Calculated properties

| crystal | symmetry | method | remark | mixing enthalpy (reference states: Au and W, both in space group Im3̄m) [meV per atom] |
|---|---|---|---|---|
| WAu3 | Fm-3m | WC | doubtful: it includes the strain energy of another functional's geometry | 483.7 |